Compound; Case; Functional; Remark; Result
bare C54-phase TiSi2(001); "surface Ti atom (bonded to 8 Si, and to F of the adsorbate; 0.2 Å above the adsorbate-free surface's top heavy atom; one of 2 alike) beside reacted SF4 (split into S (on Si and Ti), 3 × F (on Ti) and F (on Si and Ti)), surface coverage 0.64 nm⁻²"; PBEsol ΔSCF on r²SCAN+rVV10 geometries; "its lab check passed, but had no case like this; the thin slab distorts; the surface is metastable, as it has a lower form; its calibration, in a metal, may not carry over; other products may be lower"; core-level Ti 2p3/2 binding energy (from the Fermi level, calibrated to one measured line) 454.42 eV
hydroxylated anatase TiO2(001) surface (4.7 terminal OH/nm²); "surface Ti atom (bonded to 5 O, and to F of the adsorbate; 1.6 Å below the adsorbate-free surface's top heavy atom) beside intact adsorbed XeF2, surface coverage 0.78 nm⁻²"; HSE06 ΔSCF on r²SCAN+rVV10 geometries; "its lab check passed, but had no case like this; the real surface's full reconstruction is left out; its calibration, in a metal, may not carry over; at best metastable, as a reacted form is lower; less sure for a transition metal in a compound"; core-level Ti 2p3/2 binding energy (from the vacuum level of the adsorbate-free surface, calibrated to one measured line) 463.70 eV
clean TiN(100) surface; "surface Ti atom (bonded to 5 N, and to N of the adsorbate; 0.3 Å above the adsorbate-free surface's top heavy atom) beside the adsorbed product of the step SiH3* → SiH2* + H* (earlier: SiH3(NiPr2) dissociates at its bond to NiPr2), surface coverage 0.86 nm⁻²"; RPBE ΔSCF on r²SCAN+rVV10 geometries; "its lab check passed, but had no case like this; its calibration, in a metal, may not carry over; the product may have lower forms"; core-level Ti 2p3/2 binding energy (from the Fermi level, calibrated to one measured line) 455.24 eV